DFT results

r²SCAN, against HSE06's band edges predicts that N on O's site in HfZrO2Se2 (P21) has a defect's donor level, below the conduction-band bottom of 2.56 eV, a defect's acceptor level, above the valence-band top of 0.47 eV, a defect's deepest level, from the nearer band edge of 0.47 eV, a peak energy of the acceptor's emission of 2.11 eV and a defect's classical barrier to capture of 2.33 eV.
r²SCAN, against HSE06's band edges gives an Al substitutional on Ti (AlTi) in SrPb₂NdGaTi₃O₁₂ (P1) (remark: 4f levels left out) a defect's donor level, below the conduction-band bottom of 2.76 eV, a defect's deepest level, from the nearer band edge of 0.56 eV and a dopant acceptor level above the valence-band top of 0.56 eV.
r²SCAN, against HSE06's band edges predicts that a Ni substitutional on Cu (NiCu) in chalcopyrite CuAlTe₂ has a defect's donor level, below the conduction-band bottom of 1.80 eV, a defect's acceptor level, above the valence-band top of 1.33 eV, a defect's deepest level, from the nearer band edge of 0.87 eV, a peak energy of the acceptor's emission of 1.14 eV and a defect's classical barrier to capture of 1.76 eV.
r²SCAN+rVV10, against HSE06's band edges predicts that As on S's site in As2S15 (C2/c) has a defect's donor level, below the conduction-band bottom of 2.26 eV, a defect's acceptor level, above the valence-band top of 1.76 eV, a defect's deepest level, from the nearer band edge of 0.98 eV, a peak of the defect's emission of 1.56 eV and a defect's classical barrier to capture of 3.10 eV.
r²SCAN, against HSE06's band edges predicts that interstitial Li (Liᵢ) in vaterite LuBO₃ (C2/c) has a defect's donor level, below the conduction-band bottom of 0.89 eV, a defect's acceptor level, above the valence-band top of 6.68 eV and a defect's deepest level, from the nearer band edge of 0.89 eV.
r²SCAN+rVV10, against HSE06's band edges gives interstitial H in Be2C (Fm-3m) a defect's donor level, below the conduction-band bottom of 0.39 eV, a defect's acceptor level, above the valence-band top of 1.52 eV, a defect's deepest level, from the nearer band edge of 0.39 eV and a formation energy of interstitial H⁺ at the valence-band top of 2.14 eV.
r²SCAN, against HSE06's band edges predicts that interstitial H (Hᵢ) in weberite-type Y₃TaO₇ (C222₁) has a defect's donor level, below the conduction-band bottom of 1.93 eV, a defect's acceptor level, above the valence-band top of 3.21 eV, a defect's deepest level, from the nearer band edge of 1.93 eV and a formation energy of interstitial H⁺ at the valence-band top, from H2 gas of -1.81 eV.
r²SCAN+rVV10, against HSE06's band edges gives a K substitutional on Ba (KBa) in BaLaH₂OF (P4/nmm) a defect's donor level, below the conduction-band bottom of 1.66 eV, a defect's acceptor level, above the valence-band top of 1.79 eV and a defect's deepest level, from the nearer band edge of 1.66 eV.